Within DFT-r2SCAN, ZnWN2 (space group P63/mmc) is found to have a shear modulus of 126 GPa and a Young's modulus of 330 GPa.
Within r²SCAN+U, monoclinic perovskite bismuth manganite (space group C2/c) is found to have a shear modulus of 59 GPa and a Young's modulus of 151 GPa.
Within DFT-r2SCAN, Zr₂TaW₃C₃ (space group P4/mmm) is found to have a shear modulus of 150 GPa and a Young's modulus of 381 GPa.
Within DFT-r2SCAN, ScGaAl₂O₆ (space group Pna2₁) is found to have a shear modulus of 93 GPa and a Young's modulus of 242 GPa.